PBEsol predicts that TaNiSi4 [R-3m, rhombohedral] (remark: without LO-TO splitting) has a maximum zone-center phonon frequency (no LO-TO splitting) of 414 cm⁻¹.
HSE06 predicts that ZrTaSi [I4/mmm] (+3% shear strain between [001] and [100]) (remark: without LO-TO splitting) has a maximum zone-center phonon frequency (no LO-TO splitting) of 357 cm⁻¹.
r2SCAN gives CoMoN2 [P63/mmc, hexagonal] (at the lattice parameters of CdMoN2) (remark: without LO-TO splitting) a maximum zone-center phonon frequency (no LO-TO splitting) of 558 cm⁻¹.
r2SCAN predicts that Ca4SeS5 [Cm, monoclinic] (at the lattice parameters of Ba4SeS5) (remark: without LO-TO splitting) has a maximum zone-center phonon frequency (no LO-TO splitting) of 389 cm⁻¹.
r2SCAN gives Ba3Hf2O7 [I4/mmm, tetragonal] (+1.5% biaxial strain parallel to (100)) (remark: without LO-TO splitting) a maximum zone-center phonon frequency (no LO-TO splitting) of 641 cm⁻¹.
PET-OMAD-S (machine-learned potential) predicts that PtRh3 [Cmmm, orthorhombic] (at the lattice parameters of PtPd3) (remark: without LO-TO splitting) has a maximum zone-center phonon frequency (no LO-TO splitting) of 204 cm⁻¹.
MACE-MPA-0 (machine-learned potential) predicts that GaAl3N2P2 [P3m1, trigonal] (remark: without LO-TO splitting) has a maximum zone-center phonon frequency (no LO-TO splitting) of 651 cm⁻¹.
r2SCAN predicts that Sc2InGaO6 [P-3m1] (at 1.5 GPa) (remark: without LO-TO splitting) has a maximum zone-center phonon frequency (no LO-TO splitting) of 671 cm⁻¹.